When K2NaSbS4 (No. 121) is calculated with DFT (r2SCAN), the heat of formation is -1.1 eV per atom.